Task: estimate the r2SCAN meta-GGA result for Ga2MoO6 (P42/mnm, no. 136).
Answer: static dielectric constant ε_0 48.7